First-principles data

Task: estimate the M08-HX result for Sc2S2Te (Immm) (+3% biaxial strain in the (100) plane).
Answer: calculated minimum direct band gap 4.637 eV

Q: What does GFN1-xTB (tight binding) give for h-boron nitride ([11-20]–[0001] shear strain: +2.4%)?
A: The minimum optical phonon frequency ω_min at the Γ point (imaginary modes negative) is 10.99 cm⁻¹.

Task: estimate the HISS result for B4P2AsSb (P-4m2) (remark: without LO-TO splitting).
Answer: maximum zone-center phonon frequency (no LO-TO splitting) 798 cm⁻¹

Task: estimate the DD-r2SCANH result for Mg4HfSiO8 (F-43m).
Answer: calculated energy band gap 7.96 eV